diamond-cubic Ge, cobalt at a substitutional site (Co<sub>Ge</sub>), at the measured lattice, charge -1, spin 1, about C3v symmetry, nucleus: Co with 4 Ge at 2.36 to 2.39 Å, part of the defect and with the most spin | PBEsol on HSE06 geometries (remark: transition-metal guests' couplings missed their lab check; a mean over unlike nuclei or directions; sensitive to the k-mesh; the orbital term is left out, and may be large) | ⁵⁹Co Fermi contact coupling constant: -34.9 MHz | ⁵⁹Co anisotropic HFCC T (A<sub>∥</sub> = a<sub>iso</sub> + 2T): -30.3 MHz
sinoite (Si<sub>2</sub>N<sub>2</sub>O), cobalt incorporated on the silicon sublattice (Co<sub>Si</sub>), charge -1, spin 2, about C1 symmetry, nucleus: Co with 1 O at 1.79 Å and 3 N at 1.88 Å, part of the defect and with the most spin | DD-PBE0 on HSE06 geometries (remark: transition-metal guests' couplings missed their lab check; the orbital term is left out, and may be large) | ⁵⁹Co Fermi contact coupling constant: -147 MHz | ⁵⁹Co anisotropic HFCC T (A<sub>∥</sub> = a<sub>iso</sub> + 2T): 40.5 MHz